Simulation summary

Compound  Space group  Case  Functional  Remark  Result  measured
rhombohedral Ta2NbTi2C5  R3m, no. 160  -  WC  -  density of states within about 0.4 eV of the Fermi level 0.300 states/eV per atom  -
rhombohedral ordered SnS0.5Se0.5  R-3m, no. 166  (11-20) face, thickness t = 4.2 Å  DFT (PBE)  -  mean distance to the nearest neighbour 2.683 Å; distance between the film's outermost nuclei 2.078 Å; shortest distance between two atoms 2.648 Å  -
rhombohedral AlNi  R-3m, no. 166  Ge_Al defect, substitution level 1/16  DFT (PBE)  -  density of states within about 0.4 eV of the Fermi level 0.495 states/eV per atom  -
maldonite (BiAu2)  -  neutral V_Au defect, 24-atom host supercell, Bi-rich regime  DFT (PBEsol)  doubtful  defect formation energy 0.82 eV  -
MnP-type NiSi  Pnma, no. 62  (001) face, thickness t = 5.5 Å  DFT (PBE)  -  density of states within about 0.2 eV of the Fermi level 0.586 states/eV per atom  -
CuPt-ordered Ga0.5Al0.5As  R3m, no. 160  (11-20) face, thickness t = 10.0 Å  PW91  -  electron affinity 4.27 eV  -
wurtzite CdS  P63mc, no. 186  (10-10) face, thickness t = 14.5 Å  PBE+D3  -  electron affinity 4.62 eV  CdS (P63mc): electron affinity = 4.5 eV (n-type)
CsCl  -  slab model of the (110) surface, about 8 Å thick, with silver in place of the outermost cesium  DFT (r2SCAN)  -  theoretical band gap 1.20 eV  -
orthorhombic ZrBaO3  Cmmm, no. 65  N_O defect (site 2 of 2), doped with 8.33% nitrogen and biaxially strained by +0.8% in the (110) plane  HSE06@PBE  -  theoretical widest gap near the Fermi level 2.131 eV; theoretical gap between filled and empty levels 1.404 eV; net spin moment of the cell 1 μB; largest spin moment on one atom 0.243 μB  undoped ZrBaO3 (cubic perovskite, Pm-3m): band gap = 5.3 eV
monoclinic ordered Ga0.8Al0.2As  Cm, no. 8  neutral As_i defect, supercell of 30 atoms  DFT-LDA  -  largest shift of a host atom 1.260 Å  -
TaTi2Se6  C2/m  sheet, 1 layer  rev-vdW-DF2  -  work function 5.18 eV  -
WN  P63/mmc  -  r2SCAN+rVV10  -  density of states within about 0.4 eV of the Fermi level 0.320 states/eV per atom  -